According to HISS, the (112̄0) surface of GeSi₃C (space group R3̄m) (d_slab = 7.2 Å) has a calculated band gap of 0.00 eV.
At the r2SCAN meta-GGA level, a (100) film of Rb2NbO3F (about 10 Å thick, with Na for the outermost Rb) shows a calculated band gap of 1.30 eV.